Computed values

Task: estimate the PET-OMat-S (machine-learned potential) result for IrNiCuAl (F-43m) (remark: without LO-TO splitting).
Answer: top optical phonon 310 cm⁻¹